Compound; Space group; Case; Functional; Remark; Result
antiperovskite Sr₃GeO; Pnma, orthorhombic; O vacancy (VO); r²SCAN+rVV10 with HSE06 band edges; further charges may be stable; "no. of unpaired electrons for defect charge +1 1; no. of unpaired electrons for defect charge 0 0.00"
Y3Si2O8Cl; Pnma; (010) surface, ending in O over YO, from the bulk band edges; r²SCAN; -; ionisation energy 7.72 eV
LiGeBO4; I-4; B vacancy; r²SCAN with HSE06 band edges; further charges may be stable; "zero-phonon line for electron capture in charge state 0 4.03 eV; E_rel (e⁻ capture at q = 0) 1.96 eV; average phonon energy for electron capture in charge state 0 59 meV; classical barrier for nonradiative electron capture in the 0 charge state 0.55 eV; vertical emission energy for radiative electron capture by the 0 state 2.07 eV; luminescence band width at 300 K for capture of an electron by the defect with charge 0 0.89 eV"
BaMgBiF; P4/nmm; O on Bi's site; r²SCAN+rVV10 with HSE06 band edges; -; emission linewidth at 300 K for hole capture by the 0 charge state 0.38 eV